Within DFT-LDA, Sb substituting for In in chalcopyrite CuInTe₂ (1 of 8 replaced) is found to have a substitution energy of 1.62 eV.